DFT results

At the DFT-PBEsol level, the (110) face of IrCoGa₂ (P4/mmm) (film thickness 4.2 Å) shows a calculated band gap Eg of 0.0 eV.
According to hybrid DFT (HSE06), the (100) face of Zr₂Te (C2/m) (film thickness 15.2 Å) has a calculated band gap Eg of 0.0 eV.
According to DFT-PBEsol, the (110) face of SrY₄In₅ (P4/mmm) (film thickness 5.3 Å) has a calculated band gap Eg of 0.0 eV.
At the r2SCAN+SOC level, the (110) face of Au₃InSb₂ (I4/mmm) (film thickness 8.4 Å) shows a calculated band gap Eg of 0.0 eV.
At the DFT (r2SCAN) level, a film, in (0001) orientation, of CrPd₃Cu₃ (approximately 11 Å thick, indexed in the ordered unit cell, with V on the outermost Cr sites) shows a calculated band gap Eg of 0.0 eV.
According to HISS+SOC, the (100) face of TaNbSn (I4mm) (film thickness 7.0 Å) has a calculated band gap Eg of 0.0 eV.
According to hybrid DFT (HSE06), Y₂ZrAs₃ (I4/mmm) has a calculated band gap Eg of 0.0 eV.
At the rVV10 level, TlCuS (P4/nmm) (remark: doubtful: the gap is so narrow that the bands may be crossed or inverted) shows a calculated band gap Eg of 0.1 eV.
At the hybrid DFT (HSE06) level, the (110) face of Ba₈Pt₃Pd₂ (C2/m) (film thickness 15.3 Å) shows a calculated band gap Eg of 0.0 eV.
According to hybrid DFT (HSE06), a (001) film of TaV5W6 (about 13 Å thick ({110} on the underlying cubic axes), with Ti for the outermost V) has a calculated band gap Eg of 0.0 eV.
According to r2SCAN+SOC, Ca₂Ag (I4/mmm) has a calculated band gap Eg of 0.0 eV.
At the hybrid DFT (HSE06) level, AgCu₂Zn₃ (P4/mmm) shows a calculated band gap Eg of 0.0 eV.
At the hybrid DFT (HSE06) level, a film, in (010) orientation, of iron(II) diphosphate (thickness ~12 Å, Co replacing the outermost Fe atoms) shows a calculated band gap Eg of 2.3 eV.
According to WC, the (11-20) surface of BaYPt2P2 (P-3m1) (6.2 Å film) has a calculated band gap Eg of 0.0 eV.
At the hybrid DFT (HSE06) level, the (110) face of SrAg₂Al₂ (P4/nmm) (film thickness 8.8 Å) shows a calculated band gap Eg of 0.0 eV.
According to DFT (r2SCAN), CaLa₂Ir (R3̄m) has a calculated band gap Eg of 0.0 eV.
At the HISS+SOC level, In4PAsSb2 (P3m1) shows a calculated band gap Eg of 0.2 eV.
According to HISS, Ca₃In₃Sn₂ (Cmcm) has a calculated band gap Eg of 0.0 eV.
At the DFT-PBEsol level, SrFeSn3 (Fmm2) shows a calculated band gap Eg of 0.0 eV.
At the PBEsol+SOC level, SmCuSb₂ (P4/nmm) shows a calculated band gap Eg of 0.0 eV.
At the hybrid DFT (HSE06) level, the (110) face of V₂MoMn (F4̄3m) (film thickness 8.3 Å) shows a calculated band gap Eg of 0.0 eV.
According to DFT (r2SCAN), RaCa₂Sb₂ (P3̄m1) has a calculated band gap Eg of 1.6 eV.
At the PBEsol+SOC level, the (110) face of BaAg₂SiSe₂Te₂ (Fmm2) (film thickness 7.3 Å) shows a calculated band gap Eg of 1.6 eV.
At the DFT (r2SCAN) level, the (0001) face of Ti₆Bi₂N (P3̄m1) (film thickness 14.4 Å) shows a calculated band gap Eg of 0.0 eV.